Simulation summary

According to r2SCAN+SOC, stannite-type Cu₂GeHgS₄ (remark: doubtful: it includes the strain energy of another functional's geometry) has a formation energy per atom of -0.40 eV/atom.